HSE06+D3 run on C₄H₄N₆S₅ (space group No. 14) finished: average distance from the S site to the atoms in its nearest-neighbour shell = 1.708 angstrom
rev-vdW-DF2 run on S₂I (space group No. 12) finished: average distance from the S site to the atoms in its nearest-neighbour shell = 2.443 angstrom
r2SCAN+D3(BJ) run on C₄H₈N₂S₄ (space group No. 12) finished: average distance from the S site to the atoms in its nearest-neighbour shell = 1.691 angstrom
PBEsol run on NpCuS₂ (space group No. 14) finished: average distance from the S site to the atoms in its nearest-neighbour shell = 2.530 angstrom
r2SCAN run on Ta₂S₅ (space group No. 15) finished: average distance from the S site to the atoms in its nearest-neighbour shell = 2.493 angstrom
rVV10 run on C₆N₆S₃ (space group No. 4) finished: average distance from the S site to the atoms in its nearest-neighbour shell = 1.672 angstrom
r2SCAN+D3(BJ) run on C18H8N4S2 (space group C2/m) finished: average distance from the S site to the atoms in its nearest-neighbour shell = 1.662 angstrom